Computed values

Formula; Theory; Remark; Activation barrier from the adsorbed reactant [eV]
elementary step Ru(CH2CHCHCH)(CO)3* + * → Ru(CO)3* + CH2CHCHCH* on Ru(0001); RPBE//rev-vdW-DF2; the barrier may be far too high, as the path may not begin at the reactant's lowest pose; 0.18